Computed values

| compound | symmetry | theory | mean Bader charge (Li) [e] | mean Bader charge (Ca) [e] | mean Bader charge (In) [e] | mean Bader charge (Ge) [e] |
|---|---|---|---|---|---|---|
| Ca2 Ge2 In1 Li1 | Pnma | r2SCAN | 0.85 | 1.36 | -0.08 | -1.75 |